First-principles data

BaInGa2Ge in C2, monoclinic, (1 0 0) facet, 4.8-Å-thick slab by mBEEF → work function 3.86 eV
LaIrRhSb2 in P4/nmm, (100) surface, 6.8 Å film by PBEsol → work function 4.10 eV